We ran hybrid DFT (HSE06) on hexagonal HfMoAs(10-10) (#189) (18.3 Å thick film) and found that its density of electronic states g(E) within roughly 0.2 eV on either side of the Fermi level is 0.347 states/eV per atom.
We ran DFT (PBEsol) on silver at the palladium position in cubic PdCu₇ (#225) (sublattice concentration 1/4) and found that its density of electronic states g(E) within roughly 0.4 eV on either side of the Fermi level is 0.285 states/eV per atom.
We ran DFT-LDA on zinc at the aluminum position (next to 12 Al) in cubic NiAl₇ (#225) (sublattice concentration 1/28) and found that its density of electronic states g(E) within roughly 0.4 eV on either side of the Fermi level is 0.434 states/eV per atom.
When a neutral Fe vacancy in FePd2Ni5 (I4/mmm) (32-atom cell, from the pure elements) is calculated with DFT (PBEsol), the E_form is 2.3 eV.
We ran DFT (PBEsol) on monoclinic Cs₂SrSn₂S₄ (#12) and found that its softest optical mode frequency at q = 0 (negative if unstable) is 23.08 cm⁻¹.
When Ba substituting for Sr (next to 1 Au and 2 Pd) in Sr8Pd5Au (I-4) (1 in 16) is calculated with r²SCAN+SOC (remark: doubtful: it includes the strain energy of another functional's geometry), the substitution energy E_sub is 0.0 eV.
We ran DFT (PBEsol) on La4HfAs5 (I4) and found that its ΔHf is -1.4 eV per atom.
When a neutral H interstitial in V6WMo (Amm2) (32-atom cell) is calculated with r²SCAN+SOC, the density of electronic states g(E) within roughly 0.4 eV on either side of the Fermi level is 1.152 states/eV per atom.
We ran DFT (r2SCAN) on rhombohedral Pb₂Cd₂SnSe₅(11-20) (#166) (8.4 Å thick film) and found that its surface energy σ is 0.3 J/m^2.
When tetragonal Zn₄SSeTe₂ (#121) is calculated with DFT (PBEsol), the B0 is 59 GPa.
When monoclinic Y₄CoNi₃Sn₂ (#8) is calculated with PET-OMat-S (machine-learned potential) (remark: doubtful: it relaxed to a cell whose proportions differ from the given one's by over 8%), the ΔHf is -0.6 eV per atom.
We ran hybrid DFT (HSE06) on hydrogen at the oxygen position (site 2 of 3) in orthorhombic aluminum tetraoxycarbide (#36) (sublattice concentration 1/16) and found that its computed largest spacing between adjacent energy levels near the Fermi level is 4.277 eV, its computed electronic gap between occupied and empty levels is 0.581 eV, its total magnetic moment per cell is 1 Bohr magnetons and its maximum local spin moment is 0.069 Bohr magnetons.
When monoclinic Pt₂GaSi (#11) is calculated with WC (remark: doubtful: it includes the strain energy of another functional's geometry), the ΔHf is -0.7 eV per atom.
When trigonal Ti₆In₂N (#164) is calculated with PET-OMat-S (machine-learned potential), the volume is 16 Å³ per atom.
When a slab model of the (110) surface of Fe₅WSi₄ (about 8 Å thick, orientation given in the ordered crystal's axes, with osmium in place of the outermost iron) is calculated with DFT (r2SCAN), the density of electronic states g(E) within roughly 0.2 eV on either side of the Fermi level is 0.512 states/eV per atom.
We ran DFT (r2SCAN) on indium at the titanium position in tetragonal Ti₄O₅ (#87) (sublattice concentration 1/16) and found that its substitution energy E_sub is 4.8 eV.
When Ge substituting for Al (site 3 of 3) in In4GaAl3Sb8 (Cm) (16.7% Ge) is calculated with DFT (r2SCAN), the a-axis length is 14.91 angstrom, the lattice parameter b is 4.518 angstrom, the cell parameter along the c axis is 15.60 angstrom, the ⟨d⟩ from the doped site to its 4 NNs is 2.731 angstrom and the change in average atomic volume is 0.763 %.
We ran DFT (r2SCAN) on a nanosheet of PbZnTe₂ and found that its a-axis length is 4.344 angstrom and its separation of the outermost nuclei along the surface normal is 5.176 angstrom.
When monoclinic BaNb₆AgO₉ (#8) (dopants close together) is calculated with optPBE-vdW (remark: doubtful: it includes the strain energy of another functional's geometry), the pair binding energy (negative = bound) is -0.562 eV.
When a neutral missing lanthanum atom in tetragonal La₂Ir₄CuAs₃ (#115) (vs. pure elements, 30 atoms/cell) is calculated with MACE-MPA-0 (machine-learned potential), the E_form is 4.4 eV.
When cubic SrMo₃₁ (#225) is calculated with OFR2, the density of electronic states g(E) within roughly 0.4 eV on either side of the Fermi level is 0.616 states/eV per atom.
We ran hybrid DFT (HSE06) on Mg substituting for Al (site 1 of 2) in Ga3Al2N4P (Cm) (1 in 6) (remark: doubtful: it includes the strain energy of another functional's geometry) and found that its substitution energy E_sub is 1.2 eV.
When the (110) surface of RuPdZnGa (F-43m) (8.5 Å film) is calculated with r²SCAN+rVV10, the density of electronic states g(E) within roughly 0.2 eV on either side of the Fermi level is 0.519 states/eV per atom.
We ran SevenNet-0 (machine-learned potential) on hexagonal Ba₂PdCuP₂ (#187) and found that its G_VRH is 19.42 GPa, its Hill-averaged Young's modulus is 52.56 GPa, its C11 is 97.42 GPa, its C12 is 54.41 GPa, its C13 is 42.32 GPa and its C33 is 74.28 GPa.